Simulation summary

C₄H₄N₈O₂ (P2₁/c), uniaxial [001] strain of -2.4% | r2SCAN+D3(BJ) | hole mass (harmonic mean over directions): 2.847 m_e | energy relative to the unstrained cell: 0.051 meV/atom | uniaxial stress, positive in tension: -0.071 GPa
Y2S2Te (P-3m1) | mTASK | hole mass (harmonic mean over directions): 0.437 m_e